{"formula": "Li3NdBi2", "sg": "P-3m1", "xc": "HISS", "magnetic moment [μ_B/atom]": 0.6}
{"formula": "TiNi2Si6", "sg": "P-3m1", "case": "Sc on the Ti site, 1 of 4 replaced", "xc": "r²SCAN", "near-Fermi-level density of states (DOS, window half-width ≈ 0.4 eV) [states/eV per atom]": 0.302}
{"formula": "Ca3Ga4Al2", "sg": "C2/m", "case": "neutral C in an interstitial position, 27-atom supercell", "xc": "r²SCAN-L", "near-Fermi-level density of states (DOS, window half-width ≈ 0.4 eV) [states/eV per atom]": 0.370}
{"formula": "TlCl", "sg": "Fm-3m", "case": "(001) surface, 12.7 Å film", "xc": "HSE06", "mean nearest-neighbour distance [angstrom]": 2.996, "film thickness (nucleus to nucleus) [angstrom]": 9.830, "min. internuclear distance [angstrom]": 2.991}
{"formula": "Ca2Pd4ZnSb3", "sg": "P-4m2", "xc": "r²SCAN", "near-Fermi-level density of states (DOS, window half-width ≈ 0.4 eV) [states/eV per atom]": 0.406}
{"formula": "CsCl-type YbZn", "case": "Au on the Zn site, 1 of 16 replaced", "xc": "PET-OMat-S (machine-learned potential)", "ΔE_sub [eV]": -1.1}
{"formula": "UPtAl (10-10)", "sg": "P-62m", "case": "t_film = 17.8 Å", "xc": "LDA", "near-Fermi-level density of states (DOS, window half-width ≈ 0.2 eV) [states/eV per atom]": 2.160, "spin polarisation of the electronic states near the Fermi level [%]": 67.98, "maximum site-projected spin moment [μB]": 2.163}
{"formula": "AlB2-type magnesium diboride", "case": "Nb on the Mg site, with 25% niobium", "xc": "r²SCAN+D3(BJ)-ATM", "near-Fermi-level density of states (DOS, window half-width ≈ 0.4 eV) [states/eV per atom]": 0.261}